Simulation summary

Within HSE06 on r²SCAN geometries, an O vacancy (charge +1; the missing O was bonded to 4 In; nearest metals In at 1.7 Å, In at 2.4 Å, In at 2.5 Å, In at 2.8 Å and Zn at 3.6 Å) in amorphous In-Zn oxide (In:Zn = 2:1) (remark: not checked against measurements; a learned potential made the glass; it may ionize in a larger cell; this form is never the stable one in HSE06) is found to have a root-mean-square width of the entire electron spin resonance spectrum arising from indium, gallium and hydrogen hyperfine interactions of 402.1 mT, an rms width of the whole ESR spectrum from In, Ga and H hyperfine coupling with the dominant nucleus omitted of 19.7 mT and a participation ratio P of the spin distribution (~170-atom cell, whole cell = 1) of 0.036.